Simulation summary

formula  space group  method  result
CuNi3Se6  R3  DFT (r2SCAN)  resistivity times mean free path along worst axis 22.4 ×10⁻¹⁶ Ω m²
Ag4ZnGa  Pmm2  DFT (r2SCAN)  resistivity times mean free path along worst axis 14.0 ×10⁻¹⁶ Ω m²
Mg6IrBi2  P-62m  DFT (r2SCAN)  resistivity times mean free path along worst axis 18.9 ×10⁻¹⁶ Ω m²
ZrNbHgC  P-3m1  DFT (r2SCAN)  resistivity times mean free path along worst axis 52.9 ×10⁻¹⁶ Ω m²
BaY2In2  P4/mbm  DFT (r2SCAN)  resistivity times mean free path along worst axis 39.0 ×10⁻¹⁶ Ω m²; spin polarisation of current -11 %
La2CuMnSe5  Cmc2_1  DFT (r2SCAN)  resistivity times mean free path along worst axis 118 ×10⁻¹⁶ Ω m²; spin polarisation of current 77 %
Cr3Se2S2  C2/m  DFT (r2SCAN)  resistivity times mean free path along worst axis 120 ×10⁻¹⁶ Ω m²; spin polarisation of current 100 %
YTi4Ru5  P4/mmm  DFT (r2SCAN)  resistivity times mean free path along worst axis 27.5 ×10⁻¹⁶ Ω m²
Ni3AuAl2  P4/mmm  DFT (r2SCAN)  resistivity times mean free path along worst axis 10.2 ×10⁻¹⁶ Ω m²
Y2AuSi2  P4/mbm  DFT (r2SCAN)  resistivity times mean free path along worst axis 19.4 ×10⁻¹⁶ Ω m²
Ca8InGa2  Immm  DFT (r2SCAN)  resistivity times mean free path along worst axis 85.5 ×10⁻¹⁶ Ω m²; spin polarisation of current 15 %
Hf3ZrSi2  Fmm2  DFT (r2SCAN)  resistivity times mean free path along worst axis 31.6 ×10⁻¹⁶ Ω m²
Ca3InH2  Cmcm  DFT (r2SCAN)  resistivity times mean free path along worst axis 78.5 ×10⁻¹⁶ Ω m²; spin polarisation of current -82 %
PtCu4Au  Pmmm  DFT (r2SCAN)  resistivity times mean free path along worst axis 11.9 ×10⁻¹⁶ Ω m²
Nb4Ga2N  Pbam  DFT (r2SCAN)  resistivity times mean free path along worst axis 46.1 ×10⁻¹⁶ Ω m²
BaRh3Cu2  P6/mmm  DFT (r2SCAN)  resistivity times mean free path along worst axis 23.1 ×10⁻¹⁶ Ω m²
Ca3NiAl3Sn2  P-62m  DFT (r2SCAN)  resistivity times mean free path along worst axis 30.4 ×10⁻¹⁶ Ω m²
Mg5PdAg2  Pbam  DFT (r2SCAN)  resistivity times mean free path along worst axis 11.6 ×10⁻¹⁶ Ω m²
Pd6Cu5P  Immm  DFT (r2SCAN)  resistivity times mean free path along worst axis 18.4 ×10⁻¹⁶ Ω m²
Ba2MgAg6Zn  C2/m  DFT (r2SCAN)  resistivity times mean free path along worst axis 23.5 ×10⁻¹⁶ Ω m²
Zr3Pd2  P4/mbm  DFT (r2SCAN)  resistivity times mean free path along worst axis 24.1 ×10⁻¹⁶ Ω m²
ZrFe6Ge6  P6/mmm  DFT (r2SCAN)  resistivity times mean free path along worst axis 122 ×10⁻¹⁶ Ω m²
Sr2Pd6CuGe  C2/m  DFT (r2SCAN)  resistivity times mean free path along worst axis 25.4 ×10⁻¹⁶ Ω m²
Ni2Ga2Ge  P-3m1  DFT (r2SCAN)  resistivity times mean free path along worst axis 21.8 ×10⁻¹⁶ Ω m²
Ba6IrPt2  R-3  DFT (r2SCAN)  resistivity times mean free path along worst axis 50.3 ×10⁻¹⁶ Ω m²
Sr5Ag2Bi5  C2/m  r2SCAN+rVV10  resistivity times mean free path along worst axis 142 ×10⁻¹⁶ Ω m²
RhPd3  I4/mmm  DFT (r2SCAN)  resistivity times mean free path along worst axis 10.5 ×10⁻¹⁶ Ω m²; spin polarisation of current -3 %
Sc5AuZn4  P4/mmm  DFT (r2SCAN)  resistivity times mean free path along worst axis 17.6 ×10⁻¹⁶ Ω m²
La2Pd4Ge3Sb  P-4m2  DFT (r2SCAN)  resistivity times mean free path along worst axis 26.3 ×10⁻¹⁶ Ω m²
Mg6Pt2Ga  Immm  DFT (r2SCAN)  resistivity times mean free path along worst axis 20.9 ×10⁻¹⁶ Ω m²
elemental silver (Ag)  R-3m  DFT (r2SCAN)  resistivity times mean free path along worst axis 9.19 ×10⁻¹⁶ Ω m²
WNi9Zn2  P4/mmm  DFT (r2SCAN)  resistivity times mean free path along worst axis 140 ×10⁻¹⁶ Ω m²